First-principles data

We ran r2SCAN+rVV10//rev-vdW-DF2 on the reaction Rh(MeCp)* → Rh(cyclo[C(CH2)CHCHCHCH])* + H* on Rh(211) precovered with 5.6 O per nm² (1.07 nm² cell) (remark: the same calculation in rev-vdW-DF2 missed its lab check on clean surfaces' barriers; the search may have missed a lower arrangement of the layer; the slab's lower magnetic state isn't used; it binds differently on the clean surface) and found that its energy of the transition state less that on the clean surface, both relative to the gas is 0.84 eV.

We ran optB88-vdW//rev-vdW-DF2 on the Langmuir–Hinshelwood step RuF₅* + Al* → RuF₄* + AlF* on the (0001) surface of Ru precovered with 13.8 Al per nm² (lateral cell area: 1.02 nm²) (remark: the same calculation in rev-vdW-DF2 missed its lab check on clean surfaces' barriers; the barrier may be too high, as the path starts above the reactants' lowest state; further bonds break past the saddle) and found that its energy of the transition state less that on the clean surface, both relative to the gas is -0.85 eV.

We ran RPBE//rev-vdW-DF2 on the reaction Ir(CH2CHCHCH2)(Cp)* → Ir(CH2CHCCH2)(Cp)* + H* on Ir(111) precovered with 5.6 CO per nm² (lateral cell area: 1.61 nm²) (remark: the barrier may be too low, as DFT didn't follow the whole path; the saddle is mainly another motion than the bond's breaking) and found that its energy of the transition state less that on the clean surface, both relative to the gas is 0.47 eV.

When the reaction N2H4* → NH2NH* + H* on Mo(110) precovered with 1.1 C6H6 per nm² (1.75 nm² cell) is calculated with rev-vdW-DF2 (remark: this method missed its lab check on clean surfaces' barriers; the clean surface's cell may differ in width), the energy of the transition state less that on the clean surface, both relative to the gas is 0.10 eV.